[rev-vdW-DF2] SnReS₂Se₂ (No. 10): ⟨dNN⟩ (Re site, 6-fold coordination) = 2.438 Å